Computed values

compound; system; method; remark; result
regular Hf-O bond near the interface of monoclinic HfO2(001) on amorphous SiO2; 0.3 Å into the monoclinic HfO2 from interface 1, total charge 0, reaction: Hf-O + H2 → Hf-H + H-O; r2SCAN meta-GGA; "one path at one site in one model; not checked against measurements"; "energy of the reaction-path starting point relative to the neutral site and H₂ at infinite separation 0.02 eV; apparent activation energy relative to the separated neutral site and gas-phase H₂ 1.70 eV; formation energy of the final state from the neutral site and gas-phase H₂ 1.17 eV"
regular Al-O bond near the interface of Al2O3 on As-terminated In0.5Ga0.5As(001); 1.0 Å into the amorphous Al2O3 from interface 1, the upper As-terminated (001) face of In0.5Ga0.5As against Al2O3, total charge 0, reaction: Al-O + H2 → Al-H + H-O; r2SCAN meta-GGA; "one path at one site in one model; the bonds that change differ from those named; not checked against measurements"; "energy of the reaction-path starting point relative to the neutral site and H₂ at infinite separation 0.11 eV; apparent activation energy relative to the separated neutral site and gas-phase H₂ 2.33 eV; formation energy of the final state from the neutral site and gas-phase H₂ 2.05 eV"
O-vacancy defect near the interface of an amorphous Al₂O₃ film on amorphous InGa₃Zn₂O₈; 1.7 Å into the amorphous InGa3Zn2O8 from interface 2, total charge 0, reaction: the O vacancy + H2 → 2 H on its cations; r2SCAN meta-GGA; "one path at one site in one model; not checked against measurements"; "energy of the reaction-path starting point relative to the neutral site and H₂ at infinite separation 0.50 eV; formation energy of the final state from the neutral site and gas-phase H₂ 0.37 eV"
O vacancy near the o-Hf₀.₅Zr₀.₅O₂(100)/a-SiO₂ interface; 1.8 Å into the orthorhombic Hf0.5Zr0.5O2 from interface 1, total charge 0, reaction: the O vacancy + H2 → 2 H on its cations; HSE06 hybrid DFT; "one path at one site in one model; an end point may not be fully relaxed; not checked against measurements"; energy of the reaction-path starting point relative to the neutral site and H₂ at infinite separation 0.11 eV
V_O near the a-SiO₂/a-InGaZnO₄ interface, model 2; 6.6 Å into the amorphous InGaZnO4 from interface 1, total charge 0, reaction: the O vacancy + H2 → 2 H on its cations; r2SCAN meta-GGA; "one path at one site in one model; not checked against measurements"; "energy of the reaction-path starting point relative to the neutral site and H₂ at infinite separation 0.51 eV; apparent activation energy relative to the separated neutral site and gas-phase H₂ 1.64 eV; formation energy of the final state from the neutral site and gas-phase H₂ -0.19 eV"
an O vacancy near the interface of amorphous HfO2 on amorphous In3GaZn2O8; 2.8 Å into the amorphous In3GaZn2O8 from interface 2, total charge 0, reaction: the O vacancy + H2 → 2 H on its cations; RPBE; "one path at one site in one model; not checked against measurements"; "energy of the reaction-path starting point relative to the neutral site and H₂ at infinite separation 1.26 eV; apparent activation energy relative to the separated neutral site and gas-phase H₂ 2.01 eV; formation energy of the final state from the neutral site and gas-phase H₂ 0.85 eV"
a regular Hf-O bond near the interface of amorphous HfO2 on amorphous InGaZn4O7; 1.7 Å into the amorphous HfO2 from interface 2, total charge 0, reaction: Hf-O + H2 → Hf-H + H-O; r2SCAN meta-GGA; "one path at one site in one model; not checked against measurements"; "energy of the reaction-path starting point relative to the neutral site and H₂ at infinite separation 1.99 eV; apparent activation energy relative to the separated neutral site and gas-phase H₂ 2.29 eV; formation energy of the final state from the neutral site and gas-phase H₂ 1.72 eV"
O vacancy near the interface of HfO₂/SiO₂ on the (110) surface of Si; 0.3 Å into the amorphous SiO2 from interface 1, the upper (110) face of Si against SiO2, total charge 0, reaction: Si-Si + H2 → Si-H + H-Si; HSE06 hybrid DFT; "one path at one site in one model; not checked against measurements"; "energy of the reaction-path starting point relative to the neutral site and H₂ at infinite separation 0.09 eV; apparent activation energy relative to the separated neutral site and gas-phase H₂ 1.21 eV; formation energy of the final state from the neutral site and gas-phase H₂ -1.15 eV"